Crystal  Space group  Case  Theory  Remark  Result
bare α-Al₂O₃ (11̄02) substrate  -  C atom (bonded to H and 2 C) of intact adsorbed acetylacetone (enol), at a coverage of 0.82/nm²  PBEsol ΔSCF on r²SCAN+rVV10 geometries  at best metastable, as a reacted form is lower  C 1s core ionization energy (relative to the vacuum level of the surface with no adsorbate, calibrated using one experimental peak) 290.85 eV
reaction Ir(C2H4)2(acac)* → Ir(C2H4)(acac)* + C2H4* on Ir(211) precovered with 5.5 H per nm²  -  1.82 nm² cell, acac: acetylacetonate  RPBE//rev-vdW-DF2  DFT didn't follow the whole path; the clean surface's value is doubtful  transition-state energy relative to that on the clean surface, both referenced to the gas phase 1.31 eV
fluorinated (1̄11) surface of monoclinic HfO₂ with 18.3 F atoms per nm²  -  N atom (bonded to 2 C and Zr; one of 2 alike) of intact adsorbed ZrCp(NMe2)3, at a coverage of 0.76/nm²  HSE06 ΔSCF on r²SCAN+rVV10 geometries  not checked against measurements; the surface is metastable, as it has a lower form; partly dissociated, with a bond stretched by over 18%; a bond of the surface opens  shift in N 1s binding energy from N bonded to 2 C and Zr in gas-phase ZrCp(NMe2)3 (mean over 3 atoms) 1.57 eV
AlI₃* → AlI₂* + I* on Al/Ir-terminated IrAl(110) with 4.9 I/nm² preadsorbed  -  1.02 nm² of surface per periodic cell  r²SCAN+rVV10//rev-vdW-DF2  the same calculation in rev-vdW-DF2 missed its lab check on clean surfaces' barriers; any barrier to entering the layer is left out  transition-state energy referenced to the vapor-phase reactant -0.40 eV
first transition state in the aqueous cleavage of the Si-O bond of Si(OH)3-OSi(CH3)3 (a cluster model of a silylated oxide or low-k film) by H3PO4  -  3 further explicit waters, etchant at 1 mol/L, associative path; at this point: Si-O forms  ωB97M-V/SMD//B3LYP-D4  -  Si-O Wiberg bond order (bond to the leaving group) 0.73; IAO-derived charge of the silicon center 1.89 e; q_IAO(leaving O) -1.00 e; WBI of the forming Si–O bond 0.24
amorphous multicomponent oxide with In, Ga and Zn cations in a mole ratio of 3:2:1  -  In atom (bonded to 5 O; 2.59 Å from the defect) at an O vacancy (charge +2; the missing O was bonded to 2 In and 1 Ga; nearest metals Ga at 2.3 Å, In at 2.5 Å, In at 2.6 Å, Zn at 2.9 Å and In at 3.1 Å)  r²SCAN  such values missed their lab check, which had only other elements; a learned potential made the glass; the sign means little, as η is near 1  ¹¹⁵In NQCC (C_Q) -243 MHz; η_Q 0.91
H-terminated GaN(0001) apart from the reaction site  -  reaction SiH3* + H* → SiH4(g) (recombinative desorption) at two neighbouring top atoms (Ga-SiH3 and Ga-H), H on 3 of every 4 surface atoms, 1.05 nm² slab cell  rev-vdW-DF2//r²SCAN+rVV10  r2SCAN+rVV10 missed its lab check on barriers; a higher saddle may lie on the way; the saddle covers only a later part of the step; the surface rearranged as it relaxed  activation energy barrier (E_a) 2.27 eV; overall energy barrier including desorption (largest rise from any state to a later one) 2.40 eV
adlayer of dmap on Al/Cu-terminated θ-CuAl2(101)  -  1.88 nm² cell, dmap: 1-dimethylamino-2-propoxide  rev-vdW-DF2  not checked against measurements  mean formation energy per adsorbate at 0.5 per nm², referenced to CH₄(g), H₂O(g), NH₃(g) and H₂(g) 2.41 eV; mean formation energy per adsorbate at 1.1 per nm², referenced to CH₄(g), H₂O(g), NH₃(g) and H₂(g) 2.56 eV; mean formation energy per adsorbate at 1.6 per nm², referenced to CH₄(g), H₂O(g), NH₃(g) and H₂(g) 2.72 eV; mean formation energy per adsorbate at 2.1 per nm², referenced to CH₄(g), H₂O(g), NH₃(g) and H₂(g) 2.85 eV; mean formation energy per adsorbate at 2.7 per nm², referenced to CH₄(g), H₂O(g), NH₃(g) and H₂(g) 2.97 eV; mean formation energy per adsorbate at 4.3 per nm², referenced to CH₄(g), H₂O(g), NH₃(g) and H₂(g) 3.30 eV
elementary step MoOCl₄* + H* ⟶ MoOCl₃* + HCl* on H-precovered Mo(321) at 10.8 H per nm²  -  1.11 nm² of surface per periodic cell  harmonic transition-state theory on optB88-vdW//rev-vdW-DF2  the same calculation in rev-vdW-DF2 missed its lab check on clean surfaces' barriers; it may split as it lands; close to its periodic image, so may depend on the cell's size; the path's real top is probably higher; only an estimate, as no saddle converged; may be too fast, as any rise to the separated fragments isn't counted; further bonds break past the saddle  200 °C forward rate constant per site at unit coverages, log10(k/s⁻¹) 4.2; 300 °C forward rate constant per site at unit coverages, log10(k/s⁻¹) 6.0; 400 °C forward rate constant per site at unit coverages, log10(k/s⁻¹) 7.3
precursor complex for gas-phase protolysis, NiCl₂ + CH₃C(O)OH → Ni(CH₃C(O)O)Cl + HCl  -  total spin 1  PW6B95-D3(BJ)//ωB97X-D3(BJ)  not checked against measurements  enthalpy minus the summed enthalpies of the isolated reactants, all at 298 K -103.5 kJ mol⁻¹
indium gallium zinc oxide  No. 160  substitutional antimony impurity at the zinc site, ordered host, 1×10²⁰ defects per cm³ in charge state +1, excluding free-carrier scattering  r²SCAN + T-matrix and Boltzmann transport  this method missed its lab check on dopants that give free carriers; the defect's scattering is probably a little low; the real, disordered material conducts heat much less well  average phonon-defect scattering rate at 0.5 THz 0.96 ns⁻¹; average phonon-defect scattering rate at 1 THz 45 ns⁻¹
cubic aluminum arsenide  -  substitutional chromium impurity at the aluminum site, charge state -1, 4 unpaired electrons, free-carrier scattering neglected  PBEsol (partly with r²SCAN force constants) + T-matrix and Boltzmann transport  the same calculation in r2SCAN missed its lab check on dopants that give free carriers; the defect's scattering is probably a little low; leaves out scattering by the defect's spin or reorientation; from a small supercell, whose images affect the defect strongly; sensitive to a small gap between the defect's levels  lattice thermal conductivity at room temperature for a defect concentration of 1 × 10¹⁷ cm⁻³ 69.7 W m-1 K-1; lattice component of the thermal conductivity at room temperature with 1 × 10¹⁸ defects per cm³ 64.2 W m-1 K-1; phonon thermal conductivity at room temperature and a defect density of 1 × 10¹⁹ cm⁻³ 45.4 W m-1 K-1; κ_L at room temperature with 1 × 10²⁰ defects/cm³ 20.0 W m-1 K-1; k_L (300 K, defect conc. 1e21 cm⁻³) 5.94 W m-1 K-1